Computed values

Formula  Symmetry  Method  DOS at EF [per eV per atom]
Hf2ZrIn  P4/mmm  r²SCAN  0.75
Cu3 Ga1 Ni2  Cmcm  r²SCAN  0.41
Co2 Pt1 Y6  Immm  r²SCAN  0.81
Ce2Mo2C3  C2/m  r²SCAN  0.66
Co5 Pt6 Rh1  Immm  r²SCAN  0.50
Ru2 Y5  C2/c  r²SCAN  0.77
Ga2 Hf1  I41/amd  r²SCAN  0.29
Co4 Zn9 Zr11  Cmmm  r²SCAN  0.55
In3 Sb1 Zr12  Pmmm  r²SCAN  0.96
RbBeTiSe3  P21/m  r²SCAN+rVV10  0.17
Co1 Sc3  P212121  r²SCAN  0.92
YAu3  Pmmn  r²SCAN  0.32
Ba1 Ni5 Sb3  Cmcm  r²SCAN  0.55
Al4 Fe1 Ni1 Y2  Amm2  r²SCAN  0.57
Na1 O6 Pd1 Ra3  R-3c  r²SCAN  0.54
Bi4 Sc1 Y2 Zr1  P2/m  r²SCAN+rVV10  0.34